Computed values

CuAlTeS [Cc], electrons by HSE06 + spin-orbit coupling → thermoelectric power at 900 K and a carrier density of 1e+18 cm⁻³ -639 μV K⁻¹, thermoelectric power at 900 K and a carrier density of 1e+19 cm⁻³ -442 μV K⁻¹, thermoelectric power at 900 K and a carrier density of 1e+20 cm⁻³ -252 μV K⁻¹, thermoelectric power at 900 K and a carrier density of 1e+21 cm⁻³ -104 μV K⁻¹
Mg2OS [Pmmn], at 600 K by r2SCAN meta-GGA → lattice thermal conductivity 4.4 W/(m K), κL (isotopically pure) 4.4 W/(m K), lattice thermal conductivity κL for 100 nm grains 3.8 W/(m K), phonon thermal diffusivity Dph 1.5 mm²/s, constant-volume volumetric heat capacity ρc_v 2.83 MJ/(m³ K), mode-heat-capacity-weighted average anharmonic linewidth as a percentage of frequency 4.3